* Ge5Si3 in R3m, #160, Al(Si) center (site 1 of 3), on 1 of 12 sublattice sites: GGA-PBE (remark: doubtful: it includes the strain energy of another functional's geometry) substitution energy 0.32 eV
* Sr3LaSi8 in R32, As substituting for Si (site 1 of 2), 1 in 16: r²SCAN substitution energy -0.30 eV
* Sc2Ge2Te5 in P-3m1, Br substituting for Te (next to 6 Ge), 1 in 20: rev-vdW-DF2 lattice constant a 4.168 Å, lattice constant c 17.10 Å, mean distance from the doped site to its 6 nearest neighbours 3.032 Å, change in volume per atom 0.138 %
* Pt3S2Se4 in C2/m, #12, v(Pt)^{0} center (next to 4 S and 2 Se), calculated in a cell of 27 atoms: PBE+D3(BJ) density of states within about 0.4 eV of the Fermi level 0.360 states/eV per atom
* Co3IrRu in I4mm, #107, (110)-oriented surface, 7.4 Å thick layer: GGA-PBE (remark: doubtful: it includes the strain energy of another functional's geometry) surface energy 2.85 J/m2
* W6Mo in C2/m: EAM (force field) shear modulus (Hill average) 154.0 GPa, Young's modulus (Hill average) 394.9 GPa, Poisson's ratio (Hill average) 0.282, longitudinal speed of sound in a polycrystal 5.322 km/s, transverse speed of sound in a polycrystal 2.930 km/s, elastic Debye temperature 387.0 K
* BGaNP in R3m, #160, (11-20)-oriented surface, 8.0 Å thick layer: HSE06@PBE calculated smallest direct gap 1.698 eV
* Au3Mo2Pt3 in P4mm, #99: rev-vdW-DF2 (remark: doubtful: it includes the strain energy of another functional's geometry) formation energy 0.20 eV/atom
* Ga2SeS in R3m, sheet, 3 layers: DFT-LDA (remark: doubtful) ionization energy 6.05 eV
* LuO8Ta2Y in P2, #3, Ti(Ta) center (site 2 of 2), on 1 of 4 sublattice sites: GGA-PBEsol calculated widest gap near the Fermi level 3.606 eV, calculated gap between filled and empty levels 0.000 eV
* GeS in R3m, (11-20) surface, 9.4 Å film: GGA-PBEsol mean distance to the nearest neighbour 2.380 Å, distance between the film's outermost nuclei 7.349 Å, shortest distance between two atoms 2.277 Å
* silicon carbide in P-6m2, #187, (11-20)-oriented surface, 9.3 Å thick layer: GGA-PBE surface energy 1.72 J/m2; vs expt.: SiC (phase not stated): mean surface energy = 2.8 J/m² (ceramic)
* zinc tin nitride in Pca2_1, #29, (100)-oriented surface, 8.9 Å thick layer: r²SCAN (remark: doubtful: it includes the strain energy of another functional's geometry) surface energy 1.31 J/m2
* NbO5V in Cm, #8, (010)-oriented surface, 3.7 Å thick layer: GGA-PBE surface energy 0.43 J/m2
* Al2TeSe in R3m: HSE06@PBE calculated band gap 1.42 eV
* 1T-platinum diselenide, Sn(Pt) center, doped at 1 in 9, biaxially strained by +2.4% in the (0001) plane: GGA-PBE density of states within about 0.4 eV of the Fermi level 0.277 states/eV per atom
* ilmenite sodium antimonate, (11-20)-oriented surface, 5.3 Å thick layer: r²SCAN electron affinity 4.18 eV
* GaInSe2 in P-3m1, #164, Cd(Ga) center, doped at 1 in 8, biaxially strained by -1.2% in the (0001) plane: DFT-LDA (remark: doubtful) net spin moment of the cell 0.000 μB, largest spin moment on one atom 0.000 μB
* beta-gallium(II) sulfide, 2D slab, 4-layer: DFT-LDA cleavage energy 0.14 J/m2
* Al4NiRu3 in Im-3m, #229, Co(Ni) center, on 1 of 4 sublattice sites: GGA-PBEsol (remark: doubtful) density of states within about 0.4 eV of the Fermi level 0.569 states/eV per atom
* MoRu3 in P6_3/mmc, #194, (0001)-oriented surface, 10.7 Å thick layer: GGA-PBEsol work function 4.80 eV
* MoS2Te2W in Pm, #6, As(S) center (site 4 of 4), x_As = 12.5%: PBE+D3(BJ) (remark: doubtful: the average over energy may be far from the value at the Fermi level itself, and can even change the other way) density of states within about 0.4 eV of the Fermi level 0.322 states/eV per atom
* arsenopyrite-type RuSbTe, (001)-oriented surface, 6.1 Å thick layer: HSE (remark: doubtful: the gap is so narrow that the bands may be crossed or inverted) calculated smallest direct gap 0.177 eV; vs expt.: bulk RuSbTe (P21/c): band gap = 0.5 eV
* O5SbTa in Pm, #6, N(O) center (next to 2 Sb), on 1 of 20 sublattice sites: GGA-PBEsol lattice constant a 3.867 Å, lattice constant b 3.827 Å, lattice constant c 6.884 Å, mean distance from the doped site to its 2 nearest neighbours 2.033 Å, change in volume per atom 0.313 %
* α-cristobalite germanium dioxide in P4_12_12, #92, (100)-oriented surface, 10.0 Å thick layer: GGA-PBE electron affinity 5.38 eV
* Fe2Ni3 in C2/m, #12, (100)-oriented surface, 3.6 Å thick layer: PET-OMat-S (machine-learned potential) surface energy 2.31 J/m2
* β-AlGaO3, (001)-oriented surface, 16.5 Å thick layer: DFT-LDA mean distance to the nearest neighbour 1.830 Å, distance between the film's outermost nuclei 15.16 Å, shortest distance between two atoms 1.800 Å
* C5Nb3W3 in Cm, #8, B(C) center (site 1 of 3), x_B = 20%: GGA-PBE lattice constant a 5.413 Å, lattice constant b 9.503 Å, lattice constant c 5.402 Å, mean distance from the doped site to its 6 nearest neighbours 2.219 Å, change in volume per atom 1.200 %
* N3Ti2Zr in P-3m1, #164, (10-10)-oriented surface, 8.0 Å thick layer: GGA-PBEsol work function 4.05 eV
* In9KNi2 in P6/mmm, #191, v(In)^{0} center (next to 8 In and 2 Ni), 24-atom supercell, elemental reference states: DFT-LDA formation energy 0.65 eV
* AgBr2Cu in P-4m2, #115, v(Ag)^{0} center, 32-atom supercell, elemental reference states: PBE+D3(BJ) (remark: doubtful: it includes the strain energy of another functional's geometry) formation energy -0.53 eV
* α-CsCl in Pm-3m, (110) surface, 11.5 Å film: revPBE calculated smallest direct gap 4.415 eV; vs expt.: bulk CsCl (Pm-3m): band gap = 8.3 eV